Simulation summary

| Crystal | Symmetry | System | Theory | Remark | Result |
|---|---|---|---|---|---|
| Pt7Co | #139 | biaxially strained by -0.8% in the (001) plane | SevenNet-0 (machine-learned potential) | - | energy relative to the unstrained cell 0.883 meV/atom; mean in-plane stress, positive in tension -1.099 GPa |
| SrCu2O3 | Pmmn | -1% uniaxial strain along [001] | PET-OMat-S (machine-learned potential) | - | energy relative to the unstrained cell 0.432 meV/atom; uniaxial stress, positive in tension -0.978 GPa |
| CdAgY2 | #123 | biaxially strained by +1.2% in the (001) plane | BLYP | doubtful | energy relative to the unstrained cell 1.794 meV/atom |
| Ru3IrZr2 | #166 | biaxially strained by +0.75% in the (0001) plane | PET-OMAD-S (machine-learned potential) | - | energy relative to the unstrained cell 2.083 meV/atom; mean in-plane stress, positive in tension 2.684 GPa |
| Cr2Mn3Al | P4/mmm | +0.75% biaxial strain in the (100) plane | MACE-MPA-0 (machine-learned potential) | - | energy relative to the unstrained cell 1.334 meV/atom; mean in-plane stress, positive in tension 2.395 GPa |
| Al4Ga4Te3SeS4 | #156 | uniaxially strained by -4.5% along [11-20] | SevenNet-0+D3(BJ) (machine-learned potential) | - | energy relative to the unstrained cell 7.112 meV/atom; uniaxial stress, positive in tension -2.010 GPa |
| PtIrRuMo3 | #38 | uniaxial strain ∥ [001]: +2.4%, transverse dimensions constant | r²SCAN | doubtful | energy relative to the unstrained cell 11.42 meV/atom |
| MgBa2SeO6 | #225 | under biaxial strain of +2.4% in the (001) plane, other dimensions fixed | LDA | - | energy relative to the unstrained cell 12.38 meV/atom; mean in-plane stress, positive in tension 6.599 GPa |
| V5Pd | C2/m | -2.25% biaxial strain in the (001) plane, other dimensions held | PET-OMAD-S (machine-learned potential) | - | energy relative to the unstrained cell 17.78 meV/atom; mean in-plane stress, positive in tension -10.11 GPa |
| Au4Ni3 | #139 | uniaxially strained by -1.2% along [100] | EAM (force field) | - | energy relative to the unstrained cell 0.382 meV/atom; uniaxial stress, positive in tension -0.741 GPa |
| Y3TaO7 | Cmcm | +4.5% shear strain between [001] and [100] | PET-OMAD-S (machine-learned potential) | - | energy relative to the unstrained cell 7.732 meV/atom; shear stress 4.249 GPa |
| Pd2BaS4 | #11 | biaxially strained by +1.6% in the (001) plane | r²SCAN | - | energy relative to the unstrained cell 2.603 meV/atom; mean in-plane stress, positive in tension 1.214 GPa |
| Al4Pd5Y | #123 | uniaxial strain ∥ [100]: +1.5%, transverse dimensions constant | PBEsol | doubtful: the k-mesh, or the interpolation on it, may be too coarse | energy relative to the unstrained cell 2.058 meV/atom; uniaxial stress, positive in tension 2.751 GPa |
| Ru4Ag3 | #166 | biaxially strained by +1% in the (0001) plane | PET-MAD-S 1.6 (machine-learned potential) | - | energy relative to the unstrained cell 4.389 meV/atom; mean in-plane stress, positive in tension 4.534 GPa |
| Ga4Ti3 | #71 | uniaxially strained by -1% along [100] | PET-OMAD-S (machine-learned potential) | - | energy relative to the unstrained cell 0.581 meV/atom; uniaxial stress, positive in tension -1.184 GPa |
| V2WSi6 | C222 | +2% uniaxial strain along [001], other dimensions held | MACE-MPA-0 (machine-learned potential) | - | energy relative to the unstrained cell 7.394 meV/atom; uniaxial stress, positive in tension 8.881 GPa |
| Pd3NiSn2Sb6 | R-3 | +1.5% biaxial strain in the (10-10) plane, other dimensions held | PET-MAD-S 1.6 (machine-learned potential) | - | energy relative to the unstrained cell 5.965 meV/atom; mean in-plane stress, positive in tension 2.734 GPa |
| RhRu5 | #12 | biaxially strained by +1.2% in the (001) plane | SevenNet-0 (machine-learned potential) | - | energy relative to the unstrained cell 1.991 meV/atom; mean in-plane stress, positive in tension 1.929 GPa |
| SrSn2Se3 | Immm | -1.2% uniaxial strain along [010] | PBEsol | - | energy relative to the unstrained cell 1.851 meV/atom; uniaxial stress, positive in tension -1.693 GPa |
| Zn4CdS2Se3 | #44 | biaxially strained by -2% in the (100) plane | PET-OMat-S (machine-learned potential) | - | energy relative to the unstrained cell 6.486 meV/atom; mean in-plane stress, positive in tension -2.242 GPa |
| NbO | #221 | [001]–[110] shear strain: +6.75% | PET-MAD-S 1.6 (machine-learned potential) | - | energy relative to the unstrained cell 15.08 meV/atom; shear stress 5.772 GPa |
| Ni7Mo6 | #166 | uniaxially strained by +2% along [1-100] | PET-OMAD-S (machine-learned potential) | - | energy relative to the unstrained cell 3.879 meV/atom; uniaxial stress, positive in tension 5.018 GPa |
| Ni3Pt4Pd | #139 | biaxially strained by +0.5% in the (110) plane | r²SCAN | doubtful | energy relative to the unstrained cell 0.857 meV/atom; mean in-plane stress, positive in tension 1.969 GPa |
| Nb5Te4 | #87 | uniaxially strained by +1% along [001] | PBEsol | doubtful | energy relative to the unstrained cell 0.636 meV/atom |